Simulation summary

zinc blende GaAs in F-43m, yttrium replacing gallium, zero net charge
functional: r2SCAN meta-GGA
diagonal element of the isotropic on-site force-constant matrix of Y: 10.4 eV/Å²

diamond (C), substitutional yttrium atom, charge state q = 0, spin S = 1/2
functional: HSE06 hybrid DFT
remark: from a small supercell, whose images affect the defect strongly; rough, as an atom is too loosely held to be harmonic
minimum principal value of the onsite force-constant tensor Φ_ii of the yttrium atom: 18.2 eV/Å²
on-site force constant of Y along the intermediate principal axis: 35.8 eV/Å²
on-site IFC of Y (stiffest axis): 52.4 eV/Å²

4H-SiC, yttrium replacing carbon, 4H, C k site, +3 charge state, off-center Y, resembling a vacancy–interstitial pair
functional: r2SCAN meta-GGA
minimum principal value of the onsite force-constant tensor Φ_ii of the yttrium atom: 11.0 eV/Å²
on-site force constant of Y along the intermediate principal axis: 17.6 eV/Å²
on-site IFC of Y (stiffest axis): 38.6 eV/Å²